## CrCo4Ga3 in P4/mmm
PET-OMat-S (machine-learned potential) results
VRH shear modulus G: 75.48 GPa
Young's modulus (Voigt–Reuss–Hill average): 198.3 GPa
elastic stiffness coefficient c11: 235.9 GPa
elastic stiffness coefficient c12: 153.4 GPa
elastic stiffness coefficient c13: 145.8 GPa
elastic stiffness coefficient c33: 232.1 GPa

## NbCr5Mo6 in Immm
GGA-PBEsol results
V/N: 14 A^3/atom

## CaGe4O9 in C2, -0.5% biaxial strain in the (010) plane
GGA-PBEsol results
strain energy: 0.484 meV per atom
mean biaxial stress (tension positive): -1.057 GPa

## Fe6CN2 in P-31m, at 20 GPa
GGA-PBEsol results
theoretical bandgap: 0.0 eV